DFT results

crystal & case & functional & remark & log10 of the uptake rate on Mo(110) over that on SiO2 (250 °C) \\
\hline
pair of bare Mo(110) and, as its reference, amorphous SiO2 with 4.1 OH/nm² & initial uptake of MoO2Br2 after the inhibitor bis(dimethylamino)dimethylsilane (100 Pa; a full layer wherever it stays), precursor gas at 10 Pa & transition-state theory on r²SCAN+rVV10 (no better than guessing on published processes) & this method missed its lab check on sticking probabilities; first steps on ideal surfaces, not a film's selectivity; one patch of a glass that a learned potential made; the slab has a lower form; this approach missed its lab check on selectivity; uptake on Mo(110) is rough & 4.5 \\